Simulation summary

formula, symmetry, system, theory, result
β-H2CdO2, -, +1% isotropic strain within the (0001) plane, PBE+D3(BJ), c33 53.61 GPa; c44 18.02 GPa; energy relative to the unstrained structure 0.792 meV atom⁻¹; half-trace of the in-plane stress tensor (compression negative) 1.414 GPa; νH 0.285
Mg3ZnO4, I4/mmm, -, PBE0@PBE, calculated band gap 5.2 eV